First-principles data

a-ZrO2-coated a-Al2O3, O vacancy (charge 0; 1.8 Å into the amorphous ZrO2 from the interface; nearest its centre are Zr at 2.1 Å, Zr at 2.2 Å and O at 2.3 Å) in a stack by PBEsol on HSE06 geometries (remark: atoms' shifts narrowly missed their lab check; one small model of the interface) => O 1s ΔBE due to the defect (initial state, single atom, r = 3.2 Å from the defect centre) 0.02 eV, Zr 3d ΔBE due to the defect (initial state, single atom, r = 3.4 Å from the defect centre) 0.02 eV, Zr 3d ΔBE due to the defect (initial state, single atom, r = 3.5 Å from the defect centre) -0.02 eV, Al 2p ΔBE due to the defect (initial state, single atom, r = 3.6 Å from the defect centre) 0.11 eV
amorphous Al2O3 layer on beta-Ga2O3(-201), O vacancy (charge +2; 4.4 Å into the amorphous Al2O3 from the interface; nearest its centre are Al at 2.1 Å, Al at 2.2 Å and Al at 2.2 Å) in a stack by PBEsol on HSE06 geometries (remark: atoms' shifts narrowly missed their lab check; one small model of the interface; the glass has partly ordered) => defect-induced O 1s core-level binding energy shift (initial-state approximation, single atom at 3.4 Å from the defect centre, lower-valued of 2 groups there) 0.59 eV, initial-state O 1s BE shift due to the defect for the atom with the higher of 2 distinct values 3.4 Å from its center 0.65 eV, defect-induced Al 2p core-level binding energy shift (initial-state approximation, single atom at 3.6 Å from the defect centre, lower-valued of 2 groups there) 0.48 eV, initial-state Al 2p BE shift due to the defect for the atom with the higher of 2 distinct values 3.6 Å from its center 0.66 eV, O 1s ΔBE due to the defect (initial state, single atom, r = 3.8 Å from the defect centre) 0.54 eV
HfO2/Si(001), O vacancy (charge 0; 2.7 Å into the amorphous HfO2 from the interface; nearest its centre are Hf at 2.1 Å, Hf at 2.1 Å and Hf at 2.1 Å) in a stack by PBEsol on HSE06 geometries (remark: atoms' shifts narrowly missed their lab check; one small model of the interface) => O 1s ΔBE due to the defect (initial state, single atom, r = 2.8 Å from the defect centre) 0.25 eV, defect-induced O 1s BE shift without final-state effects (mean of 3 atoms 2.9 Å from the defect center) 0.08 eV, Hf 4f ΔBE due to the defect (initial state, single atom, r = 2.9 Å from the defect centre) -0.16 eV, O 1s ΔBE due to the defect (initial state, single atom, r = 3.0 Å from the defect centre) 0.00 eV, O 1s ΔBE due to the defect (initial state, single atom, r = 3.2 Å from the defect centre) 0.06 eV, Hf 4f ΔBE due to the defect (initial state, single atom, r = 3.4 Å from the defect centre) 0.11 eV
a-ZrO2-coated a-SiO2, O vacancy (charge +2; 0.3 Å into the amorphous ZrO2 from the interface; nearest its centre are O at 1.5 Å, Zr at 2.0 Å and Si at 2.1 Å) in a stack by PBEsol on HSE06 geometries (remark: atoms' shifts narrowly missed their lab check; one small model of the interface; includes a wider rearrangement of the stack; atoms move off their sites) => O 1s ΔBE due to the defect (initial state, single atom, r = 3.4 Å from the defect centre) 0.16 eV, O 1s ΔBE due to the defect (initial state, single atom, r = 3.5 Å from the defect centre) 1.21 eV, Zr 3d ΔBE due to the defect (initial state, single atom, r = 3.6 Å from the defect centre) 0.24 eV, O 1s ΔBE due to the defect (initial state, single atom, r = 3.6 Å from the defect centre) 0.55 eV, Zr 3d ΔBE due to the defect (initial state, single atom, r = 3.8 Å from the defect centre) 0.32 eV
HfO2/SiO2/Si(110), O vacancy (charge +2; 3.5 Å into the amorphous HfO2 from the SiO2/HfO2 interface nearest the channel's upper face; nearest its centre are O at 1.3 Å, Hf at 2.0 Å and Hf at 2.0 Å) in a stack by PBEsol on HSE06 geometries (remark: atoms' shifts narrowly missed their lab check; one small model of the interface; includes a wider rearrangement of the stack; atoms move off their sites; the defect has rebonded away from its first site) => O 1s ΔBE due to the defect (initial state, single atom, r = 2.7 Å from the defect centre) 0.18 eV, Hf 4f ΔBE due to the defect (initial state, single atom, r = 2.7 Å from the defect centre) 0.14 eV, defect-induced O 1s core-level binding energy shift (initial-state approximation, single atom at 3.0 Å from the defect centre, lower-valued of 2 groups there) 0.25 eV, initial-state O 1s BE shift due to the defect for the atom with the higher of 2 distinct values 3.0 Å from its center 0.39 eV, Hf 4f ΔBE due to the defect (initial state, single atom, r = 3.2 Å from the defect centre) 0.49 eV, O 1s ΔBE due to the defect (initial state, single atom, r = 3.2 Å from the defect centre) 0.24 eV
a-Al2O3-coated a-InGaZn4O7, O vacancy (charge +2; 1.4 Å into the amorphous InGaZn4O7 from the interface; nearest its centre are O at 2.1 Å, In at 2.3 Å and In at 2.4 Å) in a stack by PBEsol on HSE06 geometries (remark: atoms' shifts narrowly missed their lab check; one small model of the interface) => initial-state O 1s BE shift due to the defect for the atom with the higher of 2 distinct values 3.4 Å from its center 0.50 eV, O 1s ΔBE due to the defect (initial state, single atom, r = 3.5 Å from the defect centre) 0.58 eV, O 1s ΔBE due to the defect (initial state, single atom, r = 3.6 Å from the defect centre) 0.29 eV, Zn 2p ΔBE due to the defect (initial state, single atom, r = 3.6 Å from the defect centre) 0.31 eV
Al2O3/Ge(001), Ge dangling bond (backed by three Ge) with added F (charge 0; 0.4 Å into the amorphous Al2O3 from the interface; nearest its centre are F at 0.9 Å, Ge at 0.9 Å and O at 2.1 Å) in a stack by PBEsol on HSE06 geometries (remark: atoms' shifts narrowly missed their lab check; one small model of the interface; the defect has rebonded away from its first site) => initial-state O 1s BE shift due to the defect for the atom with the higher of 2 distinct values 3.7 Å from its center 0.00 eV, O 1s ΔBE due to the defect (initial state, single atom, r = 3.8 Å from the defect centre) -0.04 eV, O 1s ΔBE due to the defect (initial state, single atom, r = 3.9 Å from the defect centre) -0.03 eV, Al 2p ΔBE due to the defect (initial state, single atom, r = 4.0 Å from the defect centre) 0.10 eV, O 1s ΔBE due to the defect (initial state, single atom, r = 4.3 Å from the defect centre) 0.02 eV, Al 2p ΔBE due to the defect (initial state, single atom, r = 4.4 Å from the defect centre) 0.10 eV